Calculated properties

r2SCAN gives BaSrPtCl [P21/m] an average distance from the Cl site to its 6 nearest neighbors of 3.331 Å. r2SCAN gives monoclinic Cl4 Cs2 In1 Na1 [P2/m, No. 10] an average distance from the Cl site to its 6 nearest neighbors of 3.269 Å.